Calculated properties

PBEsol predicts that the (110) facet of tetragonal SeTe2Y3 in I4/mmm, #139 (8.9 Å thick) has a density of states N(E) averaged over approximately EF ± 0.2 eV of 0.518 states/eV per atom. LDA predicts that a neutral vacancy on the Ir sublattice (VIr) in tetragonal HfIr4Zn2Zr in P4/mmm, #123 (supercell of 32 atoms) has a density of states N(E) averaged over approximately EF ± 0.4 eV of 0.284 states/eV per atom. HISS predicts that the (100) facet of tetragonal AlMn2Si in I4/mmm, #139 (5.6 Å thick) has a workfunction of 4.24 eV. HSE06 gives orthorhombic Cu5Ge2Mn in Amm2, #38 (remark: not the ground state) a computed band-gap energy of 0.00 eV.